First-principles data

CaScCuS2Te in Cmcm, orthorhombic, Br atom occupying a Te lattice site, substitution level 1/6 by r2SCAN -> lattice parameter a 3.810 Å, length of lattice vector b 13.53 Å, c lattice constant 10.51 Å, average distance from the impurity site to the 2 nearest atoms 2.700 Å, relative change in mean atomic volume -0.228 %
Pb2SSe (100) in P4/nmm, tetragonal, 13.0 Å thick film by HSE06 -> E_surf 0.2 J/m^2
FePd3 in I4/mmm, tetragonal, Ni atom occupying a Fe lattice site, substitution level 1/8 by r2SCAN -> substitution energy 0.7 eV
LaNiAgSi2 in P4/nmm by PET-OMat-S (machine-learned potential) -> G_H 60.66 GPa, modulus of elasticity (Hill average) 153.0 GPa, elastic tensor component C11 181.2 GPa, elastic tensor component C12 59.35 GPa, elastic tensor component C13 76.10 GPa, elastic tensor component C33 175.6 GPa
Sc2SbTe in R-3m, (11-20) surface, 6.2 Å film by HISS -> work function 3.6 eV
Nb3WMo8 (001) in Immm, orthorhombic, 9.5 Å thick film by HSE06 (remark: doubtful: it includes the strain energy of another functional's geometry) -> E_surf 3.8 J/m^2
LuAu4 (101) in I4/m, tetragonal, 10.5 Å thick film by r2SCAN -> calculated band-gap energy 0.0 eV
Ti2FeIr in P4/mmm, neutral Ti vacancy, 32-atom cell, from the pure elements by r2SCAN (remark: doubtful) -> energy of formation 3.2 eV
TaW3S2Se6 in Pmm2, orthorhombic, Cl atom occupying a Se lattice site (site 1 of 3), substitution level 1/12 by rVV10 -> N(E) within ~0.4 eV of E_F 0.295 states/eV per atom
Pd8Au3 in C2/m by r2SCAN -> lattice parameter a 8.901 Å, length of lattice vector b 3.951 Å, c lattice constant 10.12 Å, calculated density 13.95 g/cm3, average nearest-neighbor distance 2.795 Å, conventional unit cell angle β 105.1 °
ZrSnSe4 in Cmc21, Hf substituting for Zr, 1 in 6 by r2SCAN+D3(BJ) -> lattice parameter a 3.807 Å, length of lattice vector b 15.34 Å, c lattice constant 10.87 Å, average distance from the impurity site to the 8 nearest atoms 2.790 Å, relative change in mean atomic volume -0.185 %
Sc3Ni2Ga in P4/mmm, tetragonal, Cu atom occupying a Ni lattice site, substitution level 1/8 by PBEsol -> substitution energy 0.4 eV
Sr2MnO3F in P4/nmm by HSE12s (remark: not the ground state) -> total magnetic moment per atom 0.6 μB per atom
W3Ir in Pm-3n by optB88-vdW -> average volume per atom 16 Å³ per atom
hexagonal tantalum diboride, Nb atom occupying a Ta lattice site, substitution level 1/8 by r2SCAN -> lattice parameter a 3.092 Å, c lattice constant 3.317 Å, average distance from the impurity site to the 12 nearest atoms 2.440 Å, relative change in mean atomic volume 0.120 %
Sc5Si2As in Fmmm, neutral As vacancy, 32-atom cell, from the pure elements by r2SCAN -> energy of formation 4.7 eV
Pd2Au8Al in P-1, triclinic, neutral vacancy on the Au sublattice (site 4 of 4), 33-atom supercell, elemental reference states by r2SCAN -> energy of formation 0.4 eV
Nb2SnO6 in C2/m, monoclinic by r2SCAN (remark: doubtful) -> CBM effective mass 0.96 m_0
Mg12S10TeSe in C2 by r2SCAN -> E_form -1.6 eV/atom
MgFeRhPt in F-43m, (110) surface, 4.3 Å film by r2SCAN -> N(E) within ~0.2 eV of E_F 0.557 states/eV per atom, spin polarisation near the Fermi level -46.73 %, largest single-site spin moment (m_max) 3.460 μB
In2Ga2P3Sb in Cm by PBEsol -> N(E) within ~0.4 eV of E_F 0.038 states/eV per atom
Mg2PdBi in P4/mmm by MS-PBEl (remark: doubtful) -> mean magnitude of the group velocity on the Fermi surface 8.504 10⁵ m/s
Pt5Zn2Al (100) in Pbam, orthorhombic, 13.5 Å thick film by PBEsol -> E_surf 2.1 J/m^2
Ca2RhAl3 in P6_3/mmc, hexagonal by HSE06 -> N(E) within ~0.4 eV of E_F 0.410 states/eV per atom